DFT results

| Formula | Symmetry | System | Functional | Remark | Result |
|---|---|---|---|---|---|
| DyAl3 | Pm-3m | - | MS-B86bl | - | formation energy -0.42 eV/atom |
| Ni₃PdSc₄ | R3̄m | - | PBEsol | - | elastic constant C33 187.0 GPa; elastic constant C44 44.78 GPa; Poisson's ratio (Hill average) 0.329; longitudinal speed of sound in a polycrystal 5.485 km/s; transverse speed of sound in a polycrystal 2.768 km/s; elastic Debye temperature 368.2 K |
| IrV₅(010) surface | Cmmm | 18.7 Å thick | PBEsol | - | density of states within about 0.2 eV of the Fermi level 0.970 states/eV per atom |
| CrRh₃ | Pm3̄m | Ru-for-Rh substitution, 1/24 substitution | PET-OMat-S (machine-learned potential) | - | substitution energy 0.31 eV |
| Ba2Ag4SbAs3 | C222 | Ge substituting for As (5-fold site), 1 in 9 | HSE06 | doubtful: it includes the strain energy of another functional's geometry | substitution energy 1.18 eV |
| Pd₂PtSn₃Y₃ | P31m | neutral antisite Pd on the Y sublattice, 27-atom simulation cell | vdW-DF2 | - | density of states within about 0.4 eV of the Fermi level 0.507 states/eV per atom |
| Ba2Mg2Au2SiGe3 | C2 | - | r2SCAN | - | density 6.997 g/cm³; mean distance to the nearest neighbour 2.762 Å; lattice constant a 6.414 Å; lattice constant b 11.11 Å; lattice constant c 6.413 Å; β of the conventional cell 90.56 ° |
| MgS₃Zn₂ | P6₃mc | Cl-for-S substitution (next to 3 Mg and 1 Zn), doped with 16.7% chlorine | HSE06 | doubtful: the moment doesn't fit the electron count, so bands are partly filled on this k-mesh | calculated widest gap near the Fermi level 1.103 eV; calculated gap between filled and empty levels 0.000 eV; net spin moment of the cell 0.556 μB; largest spin moment on one atom 0.060 μB |